First-principles data

[PET-OMAD-S (machine-learned potential)] Ru3RhAl4 (Im-3m, no. 229), neutral point defect V_Ru, 32-atom cell, from the pure elements: E_form = 1.51 eV
[DFT-PBEsol] Ca6CoNiTi2O12 (R32, no. 155): formation energy = -2.68 eV/atom